RbFeSeS (Immm) was studied in r²SCAN+rVV10, where its energy of formation equals -0.97 eV/atom.

Within r2SCAN, Sc3GaO (Pm-3m) is found to have an energy of formation of -1.64 eV/atom.

Rb2AcReN4 (Pmn21) was studied in r2SCAN, where its energy of formation equals -0.70 eV/atom.

Mo2IrB2 (P4/mbm) was studied in r2SCAN, where its energy of formation equals -0.41 eV/atom.

Within r2SCAN, HfCu2Si2 (I4/mmm) is found to have an energy of formation of -0.40 eV/atom.

Within r²SCAN+rVV10, Cs2PrSmS4 (P2/m) is found to have an energy of formation of -2.13 eV/atom.

Within r2SCAN, Ag4MgO6 (R-3m) is found to have an energy of formation of -0.57 eV/atom.

Within r2SCAN, Ti8Zn (I4/mmm) is found to have an energy of formation of -0.01 eV/atom.

Within r2SCAN, Pt2AlSn4 (R-3m) is found to have an energy of formation of -0.42 eV/atom.

SrCuV2O7 (Pnma) was studied in r²SCAN+U, where its energy of formation equals -2.36 eV/atom.

Sr2Ni4Sn3Ge (P-4m2) was studied in r2SCAN, where its energy of formation equals -0.39 eV/atom.

CoNiSi (Pnma) was studied in r2SCAN, where its energy of formation equals -0.42 eV/atom.

Co4Al (I4/m) was studied in r2SCAN, where its energy of formation equals -0.12 eV/atom.

Ba2MnPuO6 (Fm-3m) was studied in r²SCAN+U, where its energy of formation equals -2.95 eV/atom.

Within r2SCAN, epsilon-Cu3Sn (Pmmn) is found to have an energy of formation of 0.03 eV/atom. Experimentally, it has a formation enthalpy of -32.8 kJ/mol (orthorhombic Cu3Ti type).

Within r2SCAN, ScMo3Fe8 (P3m1) is found to have an energy of formation of 0.10 eV/atom.

Within r2SCAN, La4InSi3 (Pmm2) is found to have an energy of formation of -0.74 eV/atom.

KPu2Cl6 (P-31m) was studied in r²SCAN+rVV10, where its energy of formation equals -2.40 eV/atom.

Within r2SCAN, InPa(BO3)2 (C2/c) is found to have an energy of formation of -2.69 eV/atom.

YAlSe3 (Pm) was studied in r²SCAN+rVV10, where its energy of formation equals -1.56 eV/atom.

K2SeBr6 (P4/mnc) was studied in r²SCAN+rVV10, where its energy of formation equals -1.01 eV/atom.

Within r2SCAN, Li6PaO6 (R-3m) is found to have an energy of formation of -2.46 eV/atom.

Within r2SCAN, PdAuSi (F-43m) is found to have an energy of formation of -0.27 eV/atom.

Within r2SCAN, Mn2Pd5In (Pbam) is found to have an energy of formation of -0.53 eV/atom.